DFT results

Crystal & Symmetry & Functional & Result \\
\hline
BaIrGa & P6$_{3}$/mmc & r2SCAN meta-GGA & colour parameter L* 80; CIELAB a* -1; CIELAB b* (+ yellow, − blue) 3; C*$_{ab}$ 3 \\
Cs$_{3}$Gd(PO$_{4}$)$_{2}$ & P2$_{1}$ & r2SCAN meta-GGA & density-of-states mass of conduction electrons 18 mₑ; effective conduction band density of states (300 K) 2e+21 cm^-3; energy separation to the next conduction band of the same spin 0.00 eV; energy distance to the bottom of the conduction band of opposite spin 0.46 eV; m$_{dh}$* 13 mₑ; effective density of states for holes at T = 300 K 1.2e+21 cm^-3 \\
Lu$_{3}$AlO$_{6}$ & Cmc2$_{1}$ & r2SCAN meta-GGA & heat of formation -3.7 eV per atom \\
NbNi$_{3}$Pt$_{4}$ & I4/mmm & r2SCAN meta-GGA & number of 4d electrons per niobium atom in filled states 4.1; occupied Nb 4d band center relative to the Fermi level -3.84 eV; number of 3d electrons per nickel atom in filled states 8.8; occupied Ni 3d band center relative to the Fermi level -1.81 eV; number of 5d electrons per platinum atom in filled states 8.9; occupied Pt 5d band center relative to the Fermi level -3.99 eV \\
Y2HfZrP4 & P2/m & r2SCAN meta-GGA & Im ε$_{inter}$ at ħω = 0.5 eV 12; Im ε$_{inter}$ at ħω = 0.75 eV 8.1; Im ε$_{inter}$ at ħω = 1 eV 6.8; Im ε$_{inter}$ at ħω = 1.25 eV 5.3; Im ε$_{inter}$ at ħω = 1.5 eV 5.2; Im ε$_{inter}$ at ħω = 2 eV 6.7 \\
TaNiPt$_{2}$ & Pmmn & r2SCAN meta-GGA & elastic stiffness C11 440 GPa; elastic stiffness C12 156 GPa; elastic stiffness C13 216 GPa; elastic stiffness C22 490 GPa; elastic stiffness C23 171 GPa; elastic stiffness C33 423 GPa \\
Ba$_{2}$VO$_{4}$ & P2$_{1}$/c & r2SCAN+U & E$_{VBM}$ − E$_{VBM}$(opposite spin) 2.99 eV; energy of the other spin channel's band edge above the conduction band minimum 0.59 eV \\
GaAl5 & Cmmm & r2SCAN meta-GGA & volume 16 Å^3/atom \\
ScTiGa & P4/nmm & r2SCAN meta-GGA & colour parameter L* 76; CIELAB a* 5; CIELAB b* (+ yellow, − blue) 1; C*$_{ab}$ 5 \\
Tl$_{4}$Bi$_{3}$MnS$_{8}$ & R$\bar{3}$m & r2SCAN+rVV10 & heat of formation -0.5 eV per atom \\
LaAgZn$_{11}$ & C2/m & r2SCAN meta-GGA & volume 16 Å^3/atom \\
LiBC$_{2}$O$_{4}$F$_{2}$ & Cmcm & r2SCAN meta-GGA & electron effective mass along [001] 5.1 mₑ; electron effective mass along [010] 13 mₑ; effective electron mass in the a direction 34 mₑ \\
KBa$_{2}$AcS$_{4}$ & P2/m & r2SCAN+rVV10 & number of 3p electrons per potassium atom in filled states 6.0; mean energy of the filled potassium 3p states measured from the valence band edge -12.24 eV; number of 5p electrons per barium atom in filled states 6.0; mean energy of the filled barium 5p states measured from the valence band edge -11.88 eV; number of 6d electrons per actinium atom in filled states 1.8; number of 5f electrons per actinium atom in filled states 0.5 \\
LaCuSnS$_{3}$ & Pnma & r2SCAN meta-GGA & Cu quadrupolar coupling constant C$_{Q}$ (absolute value) 12.6 MHz; highest Cu NQR frequency 6.54 MHz; electric field gradient V$_{zz}$ at Sn -5.29 ×10²¹ V/m²; asymmetry parameter of the electric field gradient at Sn 0.05 \\
Cs$_{5}$TlCl$_{6}$ & C2/m & r2SCAN+rVV10 & number of 5p electrons per cesium atom in filled states 6.0; mean energy of the filled cesium 5p states measured from the valence band edge -6.48 eV; number of 6s electrons per thallium atom in filled states 1.9; mean energy of the filled thallium 6s states measured from the valence band edge -2.88 eV; number of 6p electrons per thallium atom in filled states 0.7; number of 3p electrons per chlorine atom in filled states 5.8 \\
PbRuCl$_{6}$ & C2/m & r2SCAN+rVV10 & hole effective mass m$_{h}$* at 2° from the (001) normal 7.9 mₑ; b-axis hole effective mass 16 mₑ \\
MgNbF$_{6}$ & C2/m & r2SCAN meta-GGA & local magnetic moment on Nb 0.49 μ_B \\
In$_{2}$SnSbTe$_{4}$ & P2/m & r2SCAN+rVV10 & number of 5p electrons per tellurium atom in filled states 4.2; occupied Te 5p band center relative to the Fermi level -3.19 eV \\
Pu4NaCl10 & #87 & r2SCAN+U & plasma energy ħω_p 0.34 eV; RMS Fermi velocity 0.36 ×10⁵ m/s; interconnect figure of merit ρλ 165 ×10⁻¹⁶ Ω m²; spin polarisation of the current 100 % \\
Ag$_{8}$As & I4/mmm & r2SCAN meta-GGA & mean Bader charge on silver atoms 0.04 e; mean Bader charge on arsenic atoms -0.33 e \\
ThCuSi & P-6m2 & r2SCAN meta-GGA & product of resistivity and electron mean free path along the least favourable axis 15.8 ×10⁻¹⁶ Ω m²; spin polarisation of the current 8 % \\
MgInAlSe$_{4}$ & I$\bar{4}$ & r2SCAN+rVV10 & elastic stiffness C11 50.1 GPa; elastic stiffness C12 23.3 GPa; elastic stiffness C13 32.1 GPa; elastic stiffness C33 49.6 GPa; elastic stiffness C44 28.3 GPa; elastic stiffness C66 22.0 GPa \\
Ra$_{2}$CaSeO$_{6}$ & Fm$\bar{3}$m & r2SCAN meta-GGA & heat of formation -2.3 eV per atom \\
PdSi$_{4}$P$_{4}$ & P1 & r2SCAN meta-GGA & Pd 4d partial density of states at the Fermi level per eV per Pd atom 0.061; Si 3p partial density of states at the Fermi level per eV per Si atom 0.030; P 3p partial density of states at the Fermi level per eV per P atom 0.019 \\